Computed values

We ran PBEsol ΔSCF on r2SCAN+rVV10 geometries on an O atom (in C6H17HfN2O; bonded to H and Hf; donating an H bond to O) of the adsorbed product of the step O-Hf(NEtMe)3* + H2O → O-Hf(NEtMe)2(OH)* + HNEtMe (earlier: Hf(NEtMe)4 binds at O-H and loses NEtMe as HNEtMe) on amorphous HfO2 with a surface OH density of 6.7 nm⁻² (θ = 0.84 nm⁻²) (remark: its lab check passed, but had no case like this; one small patch, and a learned potential made the glass; the product may have lower forms) and found that its O 1s binding energy (referenced to the vacuum level of the adsorbate-free surface, calibrated to one measured line) is 535.23 eV and its oxygen 1s core-electron binding energy shift (ΔCEBE) from the same level in the substrate is 0.72 eV.